Computed values

Formula & Space group & Theory & Lowest optical phonon at the zone centre (negative if imaginary) [cm⁻¹] \\
\hline
orthorhombic KGaOS & Pmm2 & SevenNet-0 (machine-learned potential) & 60.17 \\
tetragonal CsRbPtCl$_{4}$Br$_{2}$ & I-4m2 & PBEsol & 35.24 \\